Computed values

crystal & space group & system & method & result \\
\hline
LuMn$_{6}$Ge$_{4}$Si$_{2}$ & #191 & - & DFT (PBEsol) & magnetic moment 0.79 μB per atom \\
Ca$_{3}$Th$_{3}$Sb$_{2}$Se$_{6}$ & #146 & - & HSE06 hybrid DFT & calculated energy band gap 0.88 eV \\
AgLaOS & #129 & - & TASK & TASK-calculated energy separation between the lowest direct gap and the fundamental gap 0.00 eV \\
Rh8IrAg3Zn12 & I4/mmm & - & r2SCAN meta-GGA & ΔE$_{f}$ -0.38 eV per atom \\
K$_{7}$Mn$_{2}$O$_{6}$Br$_{3}$ & #174 & - & r2SCAN meta-GGA & average volume per atom 29.5 Å3/atom \\
Ti3Ta2N6 & I-4m2 & - & DFT (PBEsol) & ΔE$_{f}$ -1.56 eV per atom \\
Mg2FeGa3S8 & Imm2 & - & r2SCAN meta-GGA & average volume per atom 19.0 Å3/atom \\
SrLuCuSe3 & Cmcm & - & HSE06 hybrid DFT & magnetic moment 0.00 μB per atom \\
MoMnP & #62 & double counting: fixed, kelvin: 600 & PBEsol+DMFT at 600 K with a fixed double counting & magnetic-ion character at the poorer band edge in DMFT, set to 0 if gapless or if a wide band determines the gap 0.0 %; average long-lived magnetic moment of the Mn atoms from DMFT 1.1 μ_B \\
PtGa$_{2}$I$_{8}$ & #12 & - & HSE06 hybrid DFT & calculated E$_{g}$ (direct) 2.70 eV \\
TiCoBe$_{3}$ & #123 & - & r2SCAN meta-GGA & ΔE$_{f}$ -0.13 eV per atom \\
Li$_{2}$CeO$_{3}$ & #12 & - & r2SCAN meta-GGA & crystal density 4.70 g cm⁻³; decomposition energy ΔE$_{d}$ (compound minus competing phases) 134 meV per atom; atomisation energy per atom 5.32 eV per atom \\